Computed values

MACE-MPA-0 (machine-learned potential) predicts that CdHgS2 (space group P-4m2) (+1% [110] uniaxial strain) has an energy relative to the unstrained cell of 0.182 meV/atom and a uniaxial stress, positive in tension of 0.222 GPa. PW91 predicts that TaNbCN (space group Cm) (ordered Cm structure with 62% unlike-atom pairs) (remark: doubtful: it includes the strain energy of another functional's geometry) has an energy relative to the Cm order with 75% unlike pairs of -0.682 meV/atom. BLYP gives CsCl-type MgPd a density of states within about 0.2 eV of the Fermi level of 0.439 states/eV per atom and a mean Fermi velocity of 8.608 10⁵ m/s. TPSS predicts that Ta2W3MoN6 (space group Amm2) has a calculated band gap of 0.00 eV. PBEsol predicts that GeSn3O8 (space group R3m) has a calculated band gap of 1.60 eV. r2SCAN predicts that CaAs2O6 (space group P-31m) has a bulk modulus of 135 GPa. r2SCAN predicts that TiHf2C2N (space group P3m1) has a calculated band gap of 0.00 eV. PBE predicts that GeSnSTe (space group R3m) (remark: without LO-TO splitting) has a highest zone-center phonon of 198 cm⁻¹. PBEsol predicts that sodium ferrite (space group C2/m) (+2% [001] uniaxial strain, lateral dimensions fixed) has a largest spin moment on one atom of 3.657 μB, an energy relative to the unstrained cell of 2.068 meV/atom and a uniaxial stress, positive in tension of 3.496 GPa. Measurements on unstrained NaFeO2 (β, Pna21) find an ordered moment of 4.2 μB (for Fe, 290 K). PBE gives TaVO4 (space group Cmmm) (remark: doubtful: it includes the strain energy of another functional's geometry) a formation energy of -2.62 eV per atom. LDA predicts that Cd4HgTe5 (space group Imm2) (+0.5% [100] uniaxial strain) has a volume of 33.3 Å³ per atom. HSE06@PBE predicts that K2SnGeCl6 (space group Pm) (biaxially strained by +1.5% in the (100) plane, cell otherwise fixed) has a calculated smallest direct gap of 3.960 eV.